Calculated properties

Compound & Space group & Case & Functional & Calculated energy gap [eV] & expt. \\
\hline
monoclinic Al$_3$Ga$_2$InN$_6$ & Cm, no. 8 & - & HSE06+D3(BJ)-ATM & 3.24 & - \\
hexagonal CGe$_5$ & P$\bar{6}$2m, no. 189 & (0001) plane strained biaxially by -1% & GFN1-xTB (tight binding) & 0.00 & - \\
zinc-blende aluminium arsenide & F$\bar{4}$3m, no. 216 & (001) plane strained biaxially by +0.75% & PBEsol0 & 2.63 & unstrained AlAs (F-43m): band gap 2.16 eV (approximate) \\
monoclinic Ba$_4$InNbO$_8$ & C2/m, no. 12 & at a pressure of 3 GPa & HSE06@PBE & 4.22 & - \\
tetragonal K$_2$PdBr$_4$ (dipotassium tetrabromopalladate) & P4/mmm, no. 123 & using the K$_2$PdCl$_4$ cell parameters & HSE06@PBE & 2.29 & - \\
cubic caesium hexafluoroaluminate & Fm$\bar{3}$m, no. 225 & -1% [111] uniaxial strain & HSE06 & 8.73 & - \\
orthorhombic Nb$_2$O$_5$ (diniobium pentoxide) & Pmmn, no. 59 & under biaxial strain of +2.4% in the (001) plane, other dimensions fixed & GGA-PBE & 2.19 & unstrained Nb2O5 (amorphous): band gap 3.4 eV \\
monoclinic Cd$_2$MgO$_4$Zn & Pm, no. 6 & (100) plane strained biaxially by -0.8% & HSE06@PBE & 1.98 & - \\
rhombohedral GaInO$_6$Y$_2$ & R3, no. 146 & at a pressure of 4 GPa & LAK & 3.67 & - \\
tetragonal Li$_3$SbO$_4$ (lithium orthoantimonate) & I4/mmm, no. 139 & (001) plane strained biaxially by +2.4% & vdW-DF-cx & 1.37 & - \\
CdZnAl4O8 & Cm & +3.38% shear strain between [010] and [100] & HSE06@PBE & 3.70 & - \\
monoclinic AsGa$_2$In$_4$P$_5$ & Pm, no. 6 & (100) plane strained biaxially by -1% & HSE06@PBE & 1.03 & - \\
Cs2LiInCl6 & P4/mmm & +3.6% uniaxial strain along [110], other dimensions held & HSE06@PBE & 2.32 & - \\
WMoSi4 & C2/m & +2% biaxial strain in the (001) plane & PW91 & 0.00 & - \\
zinc-blende ZnTe & - & - & HSE06 & 2.00 & band gap 2.25 eV (cubic, 300 K) \\
monoclinic AlGaIn2O6 & Cm & +1% biaxial strain in the (100) plane, other dimensions held & GGA-PBE & 1.50 & - \\
In7GaZrSe7 & P3m1 & - & HSE06 & 0.00 & - \\
trigonal GaN$_3$Y$_2$ & P$\bar{3}$m1, no. 164 & at a pressure of 10 GPa & WC & 0.77 & - \\
triclinic CuTiF$_6$ (copper(II) hexafluorotitanate) & P$\bar{1}$, no. 2 & using the CuSnF$_6$ cell parameters & r²SCAN & 0.89 & - \\
monoclinic CdO$_7$Si$_2$Sn & C2, no. 5 & - & HSE06@PBE & 4.53 & - \\
rhombohedral AgF$_2$Li & R$\bar{3}$m, no. 166 & -2% [1$\bar{1}$00] uniaxial strain & PBE0@PBE & 3.91 & - \\
trigonal Co$_2$Si$_6$Zr & P$\bar{3}$m1, no. 164 & (11$\bar{2}$0) plane strained biaxially by -1% & TPSS & 0.00 & - \\
Cd3Ga2Ge3C2 & P-6m2 & at 3 GPa & r²SCAN & 0.00 & - \\
Ti3Pd3GeSi2 & P-62m & -3.6% biaxial strain in the (0001) plane & r²SCAN & 0.00 & - \\